Computed values

Q: What does r²SCAN give for Ag₇Ga₂Mg₃ (space group I4/mmm)?
A: The 4d-projected electron count per Ag site in the occupied bands is 9.8, the silver 4d band centre (filled states only, Fermi level at zero) is -5.30 eV, the 4s-projected electron count per Ga site in the occupied bands is 1.6, the gallium 4s band centre (filled states only, Fermi level at zero) is -6.45 eV, the 4p-projected electron count per Ga site in the occupied bands is 3.1 and the gallium 4p band centre (filled states only, Fermi level at zero) is -3.10 eV.

Task: estimate the r²SCAN result for Pd₄Sn₁₂Y (space group Im3̄).
Answer: 5p-projected electron count per Sn site in the occupied bands 2.5 and tin 5p band centre (filled states only, Fermi level at zero) -2.88 eV

Task: estimate the r²SCAN+rVV10 result for CaGeSe₂ (space group Pm).
Answer: 4s-projected electron count per Ge site in the occupied bands 1.9, centroid of the occupied Ge 4s PDOS (E_VBM = 0) -6.94 eV, 4p-projected electron count per Ge site in the occupied bands 2.0, 4p-projected electron count per Se site in the occupied bands 4.9 and centroid of the occupied Se 4p PDOS (E_VBM = 0) -2.85 eV

Task: estimate the r²SCAN result for Na3TeO3F3 (space group R3).
Answer: 2p-projected electron count per F site in the occupied bands 5.7 and centroid of the occupied F 2p PDOS (E_VBM = 0) -3.75 eV

Task: estimate the r²SCAN result for Ba2LaCu6 (space group P6/mmm).
Answer: 5p-projected electron count per Ba site in the occupied bands 6.0, barium 5p band centre (filled states only, Fermi level at zero) -13.65 eV, 5d-projected electron count per La site in the occupied bands 2.3, lanthanum 5d band centre (filled states only, Fermi level at zero) -2.29 eV, 4f-projected electron count per La site in the occupied bands 0.2 and lanthanum 4f band centre (filled states only, Fermi level at zero) -1.95 eV

Task: estimate the r²SCAN+rVV10 result for C₁₃H₁₀F₃N₃O₂ (space group P1̄).
Answer: 2p-projected electron count per N site in the occupied bands 3.4, centroid of the occupied N 2p PDOS (E_VBM = 0) -4.49 eV, 2p-projected electron count per F site in the occupied bands 5.2 and centroid of the occupied F 2p PDOS (E_VBM = 0) -6.23 eV

Q: What does r²SCAN give for TaNb4Au (space group P2/m)?
A: The 5d-projected electron count per Ta site in the occupied bands is 3.9, the tantalum 5d band centre (filled states only, Fermi level at zero) is -1.95 eV, the 4d-projected electron count per Nb site in the occupied bands is 4.3, the niobium 4d band centre (filled states only, Fermi level at zero) is -1.79 eV, the 5d-projected electron count per Au site in the occupied bands is 9.5 and the gold 5d band centre (filled states only, Fermi level at zero) is -5.29 eV.

Task: estimate the r²SCAN result for Al₄FeZr (space group Pmma).
Answer: 4d-projected electron count per Zr site in the occupied bands 3.1, zirconium 4d band centre (filled states only, Fermi level at zero) -2.42 eV, 3d-projected electron count per Fe site in the occupied bands 7.2, iron 3d band centre (filled states only, Fermi level at zero) -2.00 eV, 3p-projected electron count per Al site in the occupied bands 2.2 and aluminum 3p band centre (filled states only, Fermi level at zero) -4.01 eV